{"formula": "In-Ga-Zn oxide (amorphous, 1:1:4 metal atomic ratio)", "case": "Zn atom (bonded to 4 O; 2.74 Å from the defect) at interstitial H (charge -1; as a hydroxyl; nearest metals Zn at 2.2 Å, Zn at 2.7 Å, In at 2.7 Å, Zn at 2.7 Å and Zn at 2.8 Å)", "xc": "LAK on r2SCAN geometries", "remark": "such values missed their lab check; a learned potential made the glass; it may ionize in a larger cell; metals trap two of the electrons, and in HSE06 such forms are almost never as stable as charge +1", "C_Q(⁶⁷Zn) [MHz]": 14.8}
{"formula": "α-cristobalite SiO2(101) with 4.9 single silanols per nm²", "case": "O atom (in C2H8AlHfO3; bonded to H and Hf; accepting an H bond from O) of the adsorbed product of the step Hf-O-H* + AlMe3 → Hf-O-AlMe2* + CH4 (earlier: HfCl4 binds at O-H and loses Cl as HCl, then H2O replaces the grafted group's Cl with OH, releasing HCl (three times)), coverage 0.61 per nm²", "xc": "r2SCAN+rVV10", "remark": "the product may have lower forms", "bonded O–H distance [Å]": 0.96, "bonded O–Hf distance [Å]": 1.97, "accepted H-bond length (H···acceptor, O donor) [Å]": 1.93, "z − z(top heavy atom of the adsorbate-free surface) [Å]": 1.6}
{"formula": "reaction AlH3(N(CH3)3)* → AlH2(N(CH3)3)* + H* on Al-terminated RuAl(100) precovered with 2.5 acac per nm²", "case": "1.61 nm² cell, acac: acetylacetonate", "xc": "harmonic transition-state theory on r2SCAN+rVV10//rev-vdW-DF2", "remark": "the same calculation in rev-vdW-DF2 missed its lab check on clean surfaces' barriers; may be too fast, as any rise to the separated fragments isn't counted", "log10(k_1/s⁻¹), forward step, T = 200 °C": 3.4, "log10(k_1/s⁻¹), forward step, T = 300 °C": 5.1, "log10(k_1/s⁻¹), forward step, T = 400 °C": 6.3, "log10 of the unblocked reaction probability per gas-surface encounter at 300 °C (no blocking by the layer)": 0.0}
{"formula": "GeH⁻ + Cl dissociation channel of electron attachment to an isolated GeHCl molecule", "xc": "B2GP-PLYP-D3(BJ)//ωB97X-D3(BJ)", "remark": "not checked against measurements", "minimum energy thermochemically required for the reaction at 0 K [eV]": 2.92}
{"formula": "bulk Ga2O3", "sg": "C2/m", "case": "etch reaction 1/2 Ga2O3(s) + 3 HCl(g) + 2 CO(g) → GaCl3(CO)2(g) + 1.5 H2O(g)", "xc": "ωB97M-V//r2SCAN+rVV10", "remark": "only r2SCAN+rVV10 has a lab check's verdict", "energy change of the overall reaction per etched atom [eV]": -0.42}
{"formula": "single W adatom on a 1-ML pseudomorphic Al overlayer on Ru(0001)", "xc": "r2SCAN+rVV10", "remark": "this method missed its lab check on metal adatoms; functionals disagree on its spin; the added element's arrangement is assumed", "adsorption energy referenced to the isolated gas-phase atom (negative if bound) [eV]": -3.768}
{"formula": "gaseous ZnF(NH2)", "case": "name: amidofluorozinc", "xc": "binary-encounter-Bethe (BEB) theory on Hartree-Fock orbitals with an ωB97M-V threshold", "remark": "not checked against measurements", "total electron-impact ionization cross section at the peak [Å²]": 6.14, "electron energy at the peak of the ionisation cross section [eV]": 100}
{"formula": "gas-phase reaction Pt(CH3)2(CO)2 → Pt(CO)2 + C2H6", "xc": "PBE0-D3(BJ)", "remark": "the same calculation in ωB97M-V missed its lab check on main-group barriers", "single-step activation enthalpy at 298 K [kJ/mol]": 186.5, "one-step entropy of activation (298 K, 1 bar) [J/(mol K)]": -11}